DFT results

DFT-HSE06 predicts that tetragonal hafnium silver germanide HfAgGe$_{2}$ [P4/nmm] has a density of states within about 0.2 eV of the Fermi level of 0.339 states/eV per atom.
vdW-DF3-opt2 gives a (001) film of La5P4As (about 11 Å thick ({110} on the underlying cubic axes), with Sc for the outermost La) a density of states within about 0.2 eV of the Fermi level of 0.585 states/eV per atom.
HSEsol gives the orthorhombic intermetallic ZrRh$_{2}$ (100) surface [Pnma] (8.3 Å film) a density of states within about 0.2 eV of the Fermi level of 0.448 states/eV per atom.
HLE17 gives the tetragonal intermetallic Pt$_{8}$Ag (100) surface [I4/mmm] (20.2 Å film) a density of states within about 0.2 eV of the Fermi level of 1.285 states/eV per atom.
r²SCAN+D3(BJ) predicts that the tetragonal intermetallic SrMgAgSn$_{2}$ (100) surface [I$\bar{4}$m2] (6.9 Å film) has a density of states within about 0.2 eV of the Fermi level of 0.430 states/eV per atom.
DFT-HSE06 predicts that the trigonal niobium vanadium carbide Nb$_{4}$V$_{2}$C$_{3}$ (10$\bar{1}$0) surface [P31m] (13.7 Å film) has a density of states within about 0.2 eV of the Fermi level of 0.389 states/eV per atom.
DFT-r2SCAN gives a (110) thin film of intermetallic Ta$_{4}$Nb$_{4}$Mo (about 14 Å thick (on the ordered crystal's own axes)) a density of states within about 0.2 eV of the Fermi level of 1.180 states/eV per atom.
DFT-PBEsol gives rhombohedral lithium calcium silver arsenide Li$_{2}$CaAg$_{2}$As$_{2}$ [R$\bar{3}$m] a density of states within about 0.2 eV of the Fermi level of 0.136 states/eV per atom.
vdW-DF2 predicts that the tetragonal intermetallic TiW$_{8}$ (110) surface [I4/mmm] (20.1 Å film) has a density of states within about 0.2 eV of the Fermi level of 0.540 states/eV per atom.
DFT-PBEsol gives the tetragonal intermetallic Ag$_{2}$Cu$_{3}$ (100) surface [P4/mmm] (6.9 Å film) a density of states within about 0.2 eV of the Fermi level of 0.319 states/eV per atom.
DFT-PBEsol predicts that the (010) surface of FeNiB2 [P21/m] (6.0 Å film) has a density of states within about 0.2 eV of the Fermi level of 0.615 states/eV per atom, a spin polarisation near the Fermi level of -10.95 % and a largest spin moment on one atom of 1.270 μB.
TASK predicts that the (0001) surface of NbMo6 [R-3m] (19.1 Å film) has a density of states within about 0.2 eV of the Fermi level of 0.599 states/eV per atom.
DFT-r2SCAN gives the (010) surface of ZrCuSn [Pnma] (6.5 Å film) a density of states within about 0.2 eV of the Fermi level of 0.709 states/eV per atom.
DFT-PBEsol predicts that the (0001) surface of Co2Ni3Cu [P-3m1] (6.1 Å film) has a density of states within about 0.2 eV of the Fermi level of 1.383 states/eV per atom and a largest spin moment on one atom of 1.777 μB.
DFT-PBEsol gives the (110) surface of Pt3Ni2Au [P4/mmm] (5.8 Å film) a density of states within about 0.2 eV of the Fermi level of 1.665 states/eV per atom, a spin polarisation near the Fermi level of -37.37 % and a largest spin moment on one atom of 0.832 μB.
DFT-r2SCAN gives the orthorhombic intermetallic Mg$_{2}$YPd (001) surface [Cmcm] (16.5 Å film) a density of states within about 0.2 eV of the Fermi level of 0.471 states/eV per atom.
DFT-PBEsol gives the tetragonal ordered Ta$_{0.5}$Nb$_{0.5}$W$_{0.5}$Mo$_{0.5}$ (110) surface [P4mm] (9.0 Å film) a density of states within about 0.2 eV of the Fermi level of 0.886 states/eV per atom.
DFT-r2SCAN gives the hexagonal intermetallic YbHg$_{2}$ (11$\bar{2}$0) surface [P6/mmm] (9.7 Å film) (remark: doubtful) a density of states within about 0.2 eV of the Fermi level of 1.301 states/eV per atom.
DFT-PBEsol gives the (100) surface of ScTiN [Pnma] (5.3 Å film) (remark: doubtful: the cells may differ in a second way, such as a distortion that only some of them made, so their differences needn't come from the stated change) a density of states within about 0.2 eV of the Fermi level of 0.929 states/eV per atom.
vdW-DF2 predicts that monoclinic Hf1 S2 Se2 V1 [Pm] has a density of states within about 0.2 eV of the Fermi level of 0.434 states/eV per atom, a spin polarisation near the Fermi level of 82.70 % and a largest spin moment on one atom of 1.149 μB.
DFT-HSE06 gives the orthorhombic Al3 Au2 Hf2 Rh1 Zr1 (010) surface [Amm2] (5.8 Å film) a density of states within about 0.2 eV of the Fermi level of 0.464 states/eV per atom.
DFT-r2SCAN gives the orthorhombic rhodium monoarsenide (100) surface [Pnma] (8.4 Å film) a density of states within about 0.2 eV of the Fermi level of 0.606 states/eV per atom.
WC predicts that the cubic calcium aluminum fluoride CaAlF$_{6}$ (001) surface [Fm$\bar{3}$m] (12.1 Å film) has a density of states within about 0.2 eV of the Fermi level of 1.527 states/eV per atom.
MS-B86bl gives the orthorhombic intermetallic SrZn$_{2}$Al$_{5}$ (010) surface [Immm] (18.3 Å film) a density of states within about 0.2 eV of the Fermi level of 0.342 states/eV per atom.
DFT (LDA) predicts that a (110) thin film of intermetallic PtZnIn (about 11 Å thick) (remark: doubtful) has a density of states within about 0.2 eV of the Fermi level of 0.441 states/eV per atom.
DFT-r2SCAN gives a (010) thin film of barium yttrium sulfide Ba$_{2}$YS$_{3}$ (about 13 Å thick (on the ordered crystal's own axes), with Te for the outermost S) a density of states within about 0.2 eV of the Fermi level of 0.374 states/eV per atom.
OFR2 gives cubic intermetallic Rh$_{2}$NiAl [Fm$\bar{3}$m] a density of states within about 0.2 eV of the Fermi level of 0.906 states/eV per atom, a mean Fermi velocity of 2.316 10⁵ m/s, a spin polarisation near the Fermi level of -67.66 % and a largest spin moment on one atom of 0.965 μB.
DFT-PBEsol predicts that the (010) surface of UAs2 [Pnma] (7.6 Å film) has a density of states within about 0.2 eV of the Fermi level of 2.081 states/eV per atom, a spin polarisation near the Fermi level of 97.02 % and a largest spin moment on one atom of 1.876 μB.
DFT-HSE06 predicts that the hexagonal calcium platinum arsenide CaPtAs (11$\bar{2}$0) surface [P$\bar{6}$m2] (6.3 Å film) has a density of states within about 0.2 eV of the Fermi level of 0.417 states/eV per atom.
DFT (LDA) predicts that the tetragonal silver tin selenide Ag$_{4}$SnSe$_{5}$ (001) surface [I4/m] (5.5 Å film) has a density of states within about 0.2 eV of the Fermi level of 0.571 states/eV per atom.
DFT-PBEsol gives Ti4ZnGeC2 [P-6m2] a density of states within about 0.2 eV of the Fermi level of 0.509 states/eV per atom, a shear modulus (Hill average) of 96.61 GPa, a Young's modulus (Hill average) of 238.2 GPa, an elastic constant C11 of 304.1 GPa, an elastic constant C12 of 85.02 GPa and an elastic constant C13 of 73.64 GPa.
DFT-HSE06 predicts that the orthorhombic ordered PtGe$_{0.5}$Sn$_{0.5}$ (100) surface [Pmmn] (11.9 Å film) (remark: doubtful) has a density of states within about 0.2 eV of the Fermi level of 0.267 states/eV per atom.